Computed values

| Formula | Symmetry | Functional | Remark | Result |
|---|---|---|---|---|
| La₂Mg₂Co | P4/mmm, No. 123 | r2SCAN | - | volume 28.1 A^3/atom |
| Ti₃Pd₂Si₃ | Cmcm, No. 63 | r2SCAN | - | ε′(633 nm) 1.5; ε″(633 nm) 19 |
| CrAs₃ | Im3̄, No. 204 | r2SCAN | - | per-atom electron population of the occupied Cr(3d) states 4.9; occupied Cr 3d band center relative to the Fermi level -2.40 eV; per-atom electron population of the occupied As(4s) states 1.7; occupied As 4s band center relative to the Fermi level -11.20 eV; per-atom electron population of the occupied As(4p) states 3.4; occupied As 4p band center relative to the Fermi level -3.51 eV |
| Mg4Cu3 | I4/mmm | r2SCAN | metallic, and in good metals electrons carry most of the heat | Pugh's ductility index (B/G) 1.61; longitudinal sound velocity 5.24 km s⁻¹; sound velocity vT (shear mode) 3.05 km s⁻¹; mean acoustic wave velocity 3.39 km s⁻¹; Debye temperature 396 K; κL,min 0.97 W/(m K) |
| RbSrUBr₆ | P3̄1c, No. 163 | r2SCAN+U | - | saturation magnetic polarisation Js 0.092 T |
| SrInSi | C2/m | r2SCAN | - | wavelength of the dip in reflectivity 500 nm; dip reflectance 40 % |
| PdCu₆Ge₂ | Immm, No. 71 | r2SCAN | - | electronic density of states at the Fermi level N(EF) 0.23 per eV per atom |
| ordered Mg₀.₅Zn₀.₅MoN₂ | P3̄m1, No. 164 | r2SCAN | - | Pugh's ductility index (B/G) 1.97; longitudinal sound velocity 7.89 km s⁻¹; sound velocity vT (shear mode) 4.34 km s⁻¹; mean acoustic wave velocity 4.84 km s⁻¹; Debye temperature 672 K; κL,min 2.0 W/(m K) |
| DyCd | Pm-3m | r2SCAN | - | Dy 5d PDOS at EF (states/eV/Dy atom) 1.48; Cd 4d PDOS at EF (states/eV/Cd atom) 0.027 |
| Y₂CuZn₄Al₃ | P4̄m2, No. 115 | r2SCAN | - | ε′(633 nm) -0.10; ε″(633 nm) 16 |
| YScZn₆ | P4/mmm, No. 123 | r2SCAN | - | L* value 78; CIELAB a* (+ red, − green) -1; yellowness (b*) -2; chroma in the CIE L*a*b* colour space 3 |
| YPd₅Sn | P4/mmm, No. 123 | r2SCAN | - | Y 4d PDOS at EF (states/eV/Y atom) 0.20; Pd 4d PDOS at EF (states/eV/Pd atom) 0.056; Sn 5s PDOS at EF (states/eV/Sn atom) 0.075; Sn 5p PDOS at EF (states/eV/Sn atom) 0.21 |
| Sr3Ag2Zn9 | Immm | r2SCAN | - | unscreened plasma energy of the conduction electrons 4.26 eV; unscreened plasma energy (minimum over polarisation directions) 3.90 eV; lowest-energy plasmon 10.68 eV; localized surface plasmon resonance quality factor −ε1/ε2 at 633 nm 1.0; solar absorptance of an opaque sample 29 %; visible transmittance T_vis at a film thickness of 10 nm 29 % |
| Rb2Zn(CO3)2 | C2/m | r2SCAN | - | calculated band-gap energy 3.47 eV |
| Mg5Au4Sn | P4/mmm | r2SCAN | - | DOS at EF with SOC 0.29 per eV per atom |
| Cs2SiSe2S | C2/m | r2SCAN+rVV10 | - | electron effective mass mn* (density of states) 1.9 m₀; CB effective density of states at room temperature 6.4e+19 cm⁻³; energy distance from the lowest conduction band to the next 0.30 eV; mh 3.4 m₀; hole DOS mass mdh 3.9 m₀; Nv at room temperature 1.9e+20 cm⁻³ |